Calculated properties

ClMg2N in P63/mmc was studied in hybrid DFT (HSE06), where its calculated E_g^dir equals 3.65 eV.